First-principles data

orthorhombic CaLaRhPt (space group Amm2, No. 38) by HSE06 (remark: without LO-TO splitting) => top zone-centre optical mode 186 1/cm
monoclinic AuAsS<sub>2</sub> (space group Pm, No. 6) by rVV10 => volume per atom 24 Å3/atom
tetragonal VTaNb (space group I4mm, No. 107) by PET-OMat-S (machine-learned potential) (remark: without LO-TO splitting) => top zone-centre optical mode 196 1/cm
GaAl2N3 (space group P4/nmm), -1.2% biaxial strain in the (110) plane by r2SCAN => volume per atom 9 Å3/atom
cubic ScZrRhCu (space group F-43m, No. 216), +2.25% (001) biaxial strain, out-of-plane dimension fixed by HSE06 => lowest ω<sub>opt</sub>(Γ) (< 0 if imaginary) 48.85 1/cm
Sc3Al (space group Pm-3m) by r2SCAN => electronic mean free path ℓ at room temperature 2.792 nm
tetragonal PtAg<sub>2</sub>In (space group I-4m2, No. 119) by PBEsol (remark: doubtful: it relaxed to a cell whose proportions differ from the given one's by over 8%) => resistivity ρ at 300 K 6 μΩ·cm
tetragonal Cs<sub>2</sub>AuCdI (space group P4/nmm, No. 129), at 4 gigapascals by PBEsol+D3 (remark: doubtful) => DOS within ~0.2 eV of E<sub>F</sub> 0.232 states/eV per atom
monoclinic KTlTeSe<sub>4</sub> (space group Cm, No. 8) by r2SCAN => volume per atom 31 Å3/atom
tetragonal SrGaP (space group P4/nmm, No. 129) by r2SCAN (remark: without LO-TO splitting) => top zone-centre optical mode 391 1/cm
HfTi2Ga3 (space group P-3m1) by LDA => DOS within ~0.2 eV of E<sub>F</sub> 0.959 states/eV per atom
cubic MgZr<sub>3</sub> (space group Pm-3m, No. 221) by PBEsol => DOS within ~0.2 eV of E<sub>F</sub> 1.045 states/eV per atom, free-carrier plasma energy averaged over all directions 2.955 eV, ρ<sub>0λ</sub> averaged over transport directions 17.21 10⁻¹⁶ Ω m²
tetragonal SrScSn (space group P4/nmm, No. 129) by HSEsol => DOS within ~0.2 eV of E<sub>F</sub> 1.030 states/eV per atom
tetragonal NaAgCaSnS<sub>4</sub> (space group I-4, No. 82) by BLYP => theoretical energy band gap 1.3 eV
tetragonal Mg<sub>2</sub>Y<sub>6</sub>Ga<sub>3</sub>Si (space group I4mm, No. 107) by v2-sregTM => DOS within ~0.4 eV of E<sub>F</sub> 0.656 states/eV per atom
CrCoGe (space group P63/mmc) by HSE06 => heat of formation 0.0 eV/atom
InAlO3 (space group Pm-3m) by HSE06 => theoretical energy band gap 0.0 eV
tetragonal Cd<sub>5</sub>In<sub>2</sub>S<sub>8</sub> (space group I-4m2, No. 119) by PBEsol => volume per atom 25 Å3/atom
TiVNb2N2 (space group Imm2), on the lattice of TiVMo2N2 by HSE06 => DOS within ~0.2 eV of E<sub>F</sub> 0.456 states/eV per atom
InSb2O4Br (space group P4/mmm) by HSE06 => theoretical energy band gap 1.8 eV
monoclinic Li<sub>5</sub>BiF<sub>8</sub> (space group C2/m, No. 12) by PBEsol (remark: doubtful: it relaxed to a cell whose proportions differ from the given one's by over 8%) => theoretical energy band gap 4.7 eV
rhombohedral beryllium telluride (space group R-3m, No. 166) by AFQMC => cohesive energy E<sub>c</sub> 3.363 eV/atom [experimental value: BeTe (F-43m): cohesive energy 661 kJ/mol (heats of formation)]
cubic La<sub>6</sub>Sc<sub>2</sub>SO (space group Fm-3m, No. 225) by HSE06 => compression modulus 52 GPa
tetragonal ScKTe<sub>2</sub> (space group P-42<sub>1</sub>m, No. 113) by PBEsol => theoretical energy band gap 0.8 eV